DFT results

Task: estimate the r²SCAN+rVV10 result for a short-circuited capacitor of tetragonal P4mm PbTiO<sub>3</sub>(001) with Ni-terminated NiAl(001) electrodes (16 cation planes thick, ending in TiO2 below and PbO above, CsCl-type NiAl strained to fit the film, abrupt single-domain model, polarized away from the top interface, planes counted from the interface that the polarization points away from) (remark: not checked against measurements).
Answer: average atoms-in-molecules (AIM) charge per cation in cation layer 1 1.34 e, average atoms-in-molecules (AIM) charge per cation in cation layer 2 2.31 e, average atoms-in-molecules (AIM) charge per cation in cation layer 3 1.43 e, average atoms-in-molecules (AIM) charge per cation in cation layer 4 2.31 e, average atoms-in-molecules (AIM) charge per cation in cation layer 5 1.44 e and average atoms-in-molecules (AIM) charge per cation in cation layer 6 2.31 e

Q: What does r²SCAN+rVV10 give for (0001)-oriented WZ GaN between two shorted LaNiO<sub>3</sub>(001) electrodes terminated by LaO planes (8 cation planes thick, cubic perovskite LaNiO3 strained to fit the film, single domain, planes counted from the interface that the polarization points away from) (remark: not checked against measurements; an electrode reconstructed; an interface reacted)?
A: The average atoms-in-molecules (AIM) charge per cation in cation layer 1 is 1.62 e, the average atoms-in-molecules (AIM) charge per cation in cation layer 2 is 1.62 e, the average atoms-in-molecules (AIM) charge per cation in cation layer 3 is 1.62 e, the average atoms-in-molecules (AIM) charge per cation in cation layer 4 is 1.62 e, the average atoms-in-molecules (AIM) charge per cation in cation layer 5 is 1.62 e and the average atoms-in-molecules (AIM) charge per cation in cation layer 6 is 1.62 e.

Task: estimate the r²SCAN+rVV10 result for a shorted capacitor of polar (Pca21) HfO2 (111) between Ru(0001) electrodes (6 cation planes thick, hcp Ru strained to fit the film, abrupt single-domain model, polarization counted from cubic fluorite, polarized from bottom to top, with one O vacancy just under cation plane 2 from the bottom (by its place in the cubic fluorite), on a site that is fourfold in the bulk, one per 45 Å², neutral cell, planes counted from the interface that the polarization points away from) (remark: not checked against measurements).
Answer: average atoms-in-molecules (AIM) charge per cation in cation layer 1 2.50 e, average atoms-in-molecules (AIM) charge per cation in cation layer 2 2.62 e, average atoms-in-molecules (AIM) charge per cation in cation layer 3 2.65 e, average atoms-in-molecules (AIM) charge per cation in cation layer 4 2.66 e, average atoms-in-molecules (AIM) charge per cation in cation layer 5 2.66 e and average atoms-in-molecules (AIM) charge per cation in cation layer 6 2.49 e

Task: estimate the r²SCAN+rVV10 result for a short-circuited Mo(110)/wurtzite Al<sub>0.67</sub>Sc<sub>0.33</sub>N(0001)/Mo(110) capacitor (8 cation planes thick, ordered alloy with zigzag chains of the rarer cation, bcc Mo strained to fit the film, abrupt single-domain model, polarized from bottom to top, with one N vacancy in the outermost layer at the bottom interface, one per 83 Å², neutral cell, planes counted from the interface that the polarization points away from) (remark: not checked against measurements).
Answer: average atoms-in-molecules (AIM) charge per cation in cation layer 1 2.07 e, average atoms-in-molecules (AIM) charge per cation in cation layer 2 2.23 e, average atoms-in-molecules (AIM) charge per cation in cation layer 3 2.23 e, average atoms-in-molecules (AIM) charge per cation in cation layer 4 2.22 e, average atoms-in-molecules (AIM) charge per cation in cation layer 5 2.23 e and average atoms-in-molecules (AIM) charge per cation in cation layer 6 2.23 e

Q: What does r²SCAN+rVV10 give for a shorted capacitor of polar (Pca21) ZrO2 (111) between Ru(0001) electrodes (6 cation planes thick, hcp Ru strained to fit the film, abrupt single-domain model, polarization counted from cubic fluorite, with 1/2 H added for each outermost cation at its top interface, polarized toward the top interface, planes counted from the interface that the polarization points away from) (remark: not checked against measurements)?
A: The average atoms-in-molecules (AIM) charge per cation in cation layer 1 is 2.58 e, the average atoms-in-molecules (AIM) charge per cation in cation layer 2 is 2.68 e, the average atoms-in-molecules (AIM) charge per cation in cation layer 3 is 2.68 e, the average atoms-in-molecules (AIM) charge per cation in cation layer 4 is 2.68 e, the average atoms-in-molecules (AIM) charge per cation in cation layer 5 is 2.68 e and the average atoms-in-molecules (AIM) charge per cation in cation layer 6 is 2.56 e.

Task: estimate the r²SCAN+rVV10 result for a short-circuited capacitor of (001)-oriented monoclinic ZrO<sub>2</sub> (space group P21/c) with (110)-oriented platinum electrodes (8 cation planes thick, clamped to the polar phase's lattice, twofold axis a along the polar phase's long axis, fcc Pt strained to fit the film, abrupt single-domain model, planes counted from an interface, mean of both sides) (remark: not checked against measurements; the electrode is strained by up to 5.3%; an electrode reconstructed).
Answer: average atoms-in-molecules (AIM) charge per cation in cation layer 1 2.55 e, average atoms-in-molecules (AIM) charge per cation in cation layer 2 2.67 e, average atoms-in-molecules (AIM) charge per cation in cation layer 3 2.67 e and average atoms-in-molecules (AIM) charge per cation in cation layer 4 2.67 e

Task: estimate the r²SCAN+rVV10 result for a shorted capacitor of tetragonal (P4mm) PbTiO3 (001) on SrO-ended SrRuO3(001) and under SrO-ended SrVO3(001) (17 cation planes thick, ending in TiO2, cubic perovskite SrRuO3 and cubic perovskite SrVO3 strained to fit the film, abrupt single-domain model, polarized away from the top interface, planes counted from the interface that the polarization points away from) (remark: not checked against measurements).
Answer: average atoms-in-molecules (AIM) charge per cation in cation layer 1 2.30 e, average atoms-in-molecules (AIM) charge per cation in cation layer 2 1.43 e, average atoms-in-molecules (AIM) charge per cation in cation layer 3 2.31 e, average atoms-in-molecules (AIM) charge per cation in cation layer 4 1.44 e, average atoms-in-molecules (AIM) charge per cation in cation layer 5 2.31 e and average atoms-in-molecules (AIM) charge per cation in cation layer 6 1.44 e

Q: What does r²SCAN+rVV10 give for the short-circuited TiN(111)/Pca2_1-ZrO<sub>2</sub>(001)/TiN(111) heterostructure with each electrode terminated by its Ti plane (8 cation planes thick, rock-salt TiN strained to fit the film, abrupt single-domain model, polarization counted from cubic fluorite, with 1/2 N added for each outermost cation at its top interface, polarized away from the top interface, planes counted from the interface that the polarization points away from) (remark: not checked against measurements)?
A: The average atoms-in-molecules (AIM) charge per cation in cation layer 1 is 2.51 e, the average atoms-in-molecules (AIM) charge per cation in cation layer 2 is 2.68 e, the average atoms-in-molecules (AIM) charge per cation in cation layer 3 is 2.68 e, the average atoms-in-molecules (AIM) charge per cation in cation layer 4 is 2.68 e, the average atoms-in-molecules (AIM) charge per cation in cation layer 5 is 2.68 e and the average atoms-in-molecules (AIM) charge per cation in cation layer 6 is 2.67 e.

Task: estimate the r²SCAN+rVV10 result for a shorted capacitor of polar (Pca21) Hf0.5Zr0.5O2 (001) between Ti-ended TiN(111) electrodes (8 cation planes thick, ordered alloy, rock-salt TiN strained to fit the film, abrupt single-domain model, polarization counted from cubic fluorite, polarized from bottom to top, with one O vacancy between cation planes 2 and 3 from the bottom, on a site that is fourfold in the bulk, one per 79 Å², neutral cell, planes counted from the interface that the polarization points away from) (remark: not checked against measurements; the film became distorted at an interface).
Answer: average atoms-in-molecules (AIM) charge per cation in cation layer 1 2.19 e, average atoms-in-molecules (AIM) charge per cation in cation layer 2 2.54 e, average atoms-in-molecules (AIM) charge per cation in cation layer 3 2.58 e, average atoms-in-molecules (AIM) charge per cation in cation layer 4 2.67 e, average atoms-in-molecules (AIM) charge per cation in cation layer 5 2.67 e and average atoms-in-molecules (AIM) charge per cation in cation layer 6 2.63 e

Task: estimate the r²SCAN+rVV10 result for a short-circuited Ir(111)/Hf<sub>0.5</sub>Zr<sub>0.5</sub>O<sub>2</sub>(111)/Ir(111) capacitor with the film in the ferroelectric Pca2_1 phase (6 cation planes thick, ordered alloy, fcc Ir strained to fit the film, abrupt single-domain model, polarization counted from cubic fluorite, with 1/2 O removed for each outermost cation at its top interface, polarized toward the top interface, planes counted from the interface that the polarization points away from) (remark: not checked against measurements).
Answer: average atoms-in-molecules (AIM) charge per cation in cation layer 1 2.60 e, average atoms-in-molecules (AIM) charge per cation in cation layer 2 2.67 e, average atoms-in-molecules (AIM) charge per cation in cation layer 3 2.67 e, average atoms-in-molecules (AIM) charge per cation in cation layer 4 2.67 e, average atoms-in-molecules (AIM) charge per cation in cation layer 5 2.67 e and average atoms-in-molecules (AIM) charge per cation in cation layer 6 2.39 e

Task: estimate the r²SCAN+rVV10 result for a shorted capacitor of wurtzite Zn0.67Mg0.33O (0001) between Rh-ended RhAl(001) electrodes (8 cation planes thick, ordered alloy with zigzag chains of the rarer cation, CsCl-type RhAl strained to fit the film, abrupt single-domain model, planes counted from the interface that the polarization points away from) (remark: not checked against measurements; the electrode is strained by up to 5.8%).
Answer: average atoms-in-molecules (AIM) charge per cation in cation layer 1 1.41 e, average atoms-in-molecules (AIM) charge per cation in cation layer 2 1.41 e, average atoms-in-molecules (AIM) charge per cation in cation layer 3 1.41 e, average atoms-in-molecules (AIM) charge per cation in cation layer 4 1.41 e, average atoms-in-molecules (AIM) charge per cation in cation layer 5 1.41 e and average atoms-in-molecules (AIM) charge per cation in cation layer 6 1.41 e

Q: What does r²SCAN+rVV10 give for a shorted capacitor of wurtzite Al<sub>0.67</sub>Sc<sub>0.33</sub>N (0001) on Mo(110) and under Al(111) (8 cation planes thick, ordered alloy with zigzag chains of the rarer cation, bcc Mo and fcc Al strained to fit the film, abrupt single-domain model, polarized away from the top interface, planes counted from the interface that the polarization points away from) (remark: not checked against measurements; an electrode reconstructed)?
A: The average atoms-in-molecules (AIM) charge per cation in cation layer 1 is 2.22 e, the average atoms-in-molecules (AIM) charge per cation in cation layer 2 is 2.23 e, the average atoms-in-molecules (AIM) charge per cation in cation layer 3 is 2.22 e, the average atoms-in-molecules (AIM) charge per cation in cation layer 4 is 2.22 e, the average atoms-in-molecules (AIM) charge per cation in cation layer 5 is 2.23 e and the average atoms-in-molecules (AIM) charge per cation in cation layer 6 is 2.22 e.